Computed values

cubic AgBC4As4 (P-43m, #215) by HSE06 => onset of strong absorption (10 per μm) 3.667 eV, reflectance at 589 nm 12.76 %, refractive index at 589 nm 2.111, extinction coefficient at 589 nm 0.000, refractive index at 193 nm 1.620, extinction coefficient at 193 nm 0.979
cubic ordered KTa0.75Nb0.25O3 (Im-3m, #229) by r2SCANh => theoretical smallest direct gap 3.203 eV